Computed values

[DFT-PBEsol] BiGaO3 (space group P63/mmc) (remark: doubtful): calculated electronic band gap = 1.34 eV